First-principles data

## NbV4CrAu2 [P-4m2], (112) surface
DFT-r2SCAN results
E_surf: 2.18 J/m²

## SnAu₂O₄ [P1̄, no. 2]
r2SCAN+rVV10 results
formation enthalpy: -0.83 eV per atom

## VNbO₄F₂ [P1, no. 1]
r2SCAN+rVV10 results
formation enthalpy: -2.87 eV per atom

## hexagonal vanadium diboride
DFT-r2SCAN results
net magnetic moment μ: 0.00 Bohr magnetons per atom

## Zn2V2O7 [P-1]
DFT-r2SCAN results
formation enthalpy: -2.21 eV per atom

## NbO(AsO4) [P4/n]
DFT-r2SCAN results
formation enthalpy: -2.11 eV per atom

## MoLa₃O₆ [P1̄, no. 2]
DFT-r2SCAN results
largest local moment: 1.30 μ_B
μ_0M_s: 0.20 T

## Ni₁₂Co₈Sc₃P₆ [Fm3̄m, no. 225], double counting: fixed, bands: pbesol, kelvin: 600
PBEsol+DMFT at 600 K with a fixed double counting results
magnetic-ion character at the poorer band edge in DMFT, set to 0 if gapless or if a wide band determines the gap: 0.00 %

## NbLaO [P1̄, no. 2]
DFT-r2SCAN results
formation enthalpy: -1.97 eV per atom

## CoGaTaS5 [P-3m1]
r2SCAN+rVV10 results
remark: the magnetic order is undecided
largest local moment: 0.88 μ_B
μ_0M_s: 0.10 T
absolute value of the spin polarization at E_F: 5 %
FM stabilisation energy against the most favourable competing order: 0.0 meV per magnetic atom

## NbO₄SeF [P2₁/c, no. 14]
r2SCAN+rVV10 results
formation enthalpy: -2.10 eV per atom

## K4CdO3 [Imm2], (101) surface
r2SCAN+rVV10 results
remark: may be polar
E_surf: 0.41 J/m²